DFT results

WMo3S8 (space group P-6m2), +3.38% shear strain between [1-100] and [0001]; vdW-DF3-opt1; elastic strain energy 1.057 meV atom⁻¹; tangential stress 0.538 GPa
ordered Ba₀.₅Sr₀.₅AgSb₀.₇₅As₀.₂₅ (space group #8); HSE06; avg. distance from Sb to its 3 NNs 2.778 Å; avg. distance from As to its 3 NNs 2.706 Å
ordered CdS₀.₇₅Se₀.₁₂₅Te₀.₁₂₅ (space group #160); PBEsol; G_VRH 16.17 GPa; Young's modulus (Voigt–Reuss–Hill average) 44.28 GPa; elastic constant C11 83.12 GPa; elastic constant C12 45.50 GPa; elastic constant C13 40.13 GPa; elastic constant C33 90.07 GPa
CuRuSrSi₂ (space group #119); r2SCAN; mean density of states in a window of roughly ±0.2 eV centred on E_F 0.564 states/eV per atom; direction-averaged Drude plasma frequency 4.353 eV; Drude ħω_p (ab-plane component) 4.724 eV; Drude plasma energy ħω_p along the c axis 3.495 eV; ⟨ρλ⟩ (orientational average) 13.01 10⁻¹⁶ Ω m²; bulk resistivity × MFP, basal plane 10.77 10⁻¹⁶ Ω m²
Ag₃AuTi₂ (space group #99); HSE06; mean density of states in a window of roughly ±0.2 eV centred on E_F 0.331 states/eV per atom; spin polarisation near the Fermi level 28.16 %; highest spin magnetic moment among all atomic sites 0.823 Bohr magnetons
La3SnO (space group Pm-3m), -1.6% biaxial strain in the (001) plane; WC; calculated E_g 0.00 eV
Na₃PTe₄ (space group #217); LDA (remark: doubtful: it includes the strain energy of another functional's geometry); formation energy per atom -0.45 eV/atom
ordered Rb₁.₅K₀.₅O (space group #115); PBEsol; V/N 24.2 Å³/atom
InAl2N3 (space group P-3m1), +0.8% uniaxial strain along [11-20]; HSE06+BSE; refractive index n at 589 nm with electron-hole interaction 2.511
ordered HfSe₂I₁.₅Br₀.₅ (space group #1); HSE06+D3(BJ); V/N 29.1 Å³/atom
ZrBaAs₂O₈ (space group #12); vdW-DF3-opt1; V/N 15.8 Å³/atom
Sc₄Se₃SCl₄ (space group #42), biaxial ε_∥ = -1%, (001) plane; rVV10; V/N 24.2 Å³/atom